Computed values

formula & space group & system & method & remark & result \\
\hline
the gas-phase dissociative electron attachment e⁻ + Zr(NMe2)(OH)3 → Zr(NMe2)(OH)2⁻ + OH & - & - & CCSD(T)//ωB97X-D3(BJ) & not checked against measurements & thermochemical threshold energy at 0 K 4.99 eV \\
cubic BAs & F-43m & interstitial cobalt atom (Co$_{i}$), in the lowest-lying minimum on its diffusion path & DD-r2SCAN & not checked against measurements & lowest principal value of the elastic dipole (positive if it expands the crystal) (charge 0) 6.4 eV; middle principal value of the elastic dipole (positive if it expands the crystal) (charge 0) 7.5 eV; highest principal value of the elastic dipole (positive if it expands the crystal) (charge 0) 7.5 eV \\
a shorted capacitor of polar (Pca21) Hf0.5Zr0.5O2 (001) between N-ended TiN(111) electrodes & - & 8 cation planes thick, ordered alloy, rock-salt TiN strained to fit the film, abrupt single-domain model, polarization counted from cubic fluorite, with 1/2 O added and 1/2 H added for each outermost cation at its top interface, polarized away from the top interface & r2SCAN+rVV10 & not checked against measurements; an electrode reconstructed; an electrode reconstructed in the reference capacitor & shift of the top interface's electron barrier from the stoichiometric interface's 0.56 eV \\
tantalum nitride (TaN) & P-62m & vacancy-mediated zirconium diffusion, occupying the Ta lattice site, associated with a missing Ta atom & RPBE on r2SCAN geometries & not checked against measurements; may not be converged with the cell's size & solute-vacancy binding energy (positive if they attract) -0.17 eV \\